HSE12s predicts that ScIr2Ga4 (space group R-3m) has a density of states within about 0.2 eV of the Fermi energy of 0.355 states/eV per atom.